Calculated properties

According to GGA-PBE, Cd6Te3S2Se (space group Cm) (remark: doubtful: it includes the strain energy of another functional's geometry) has a mixing enthalpy with respect to Cm Cd6S5Se and Cm Cd6Te5Se of 18.55 meV/atom.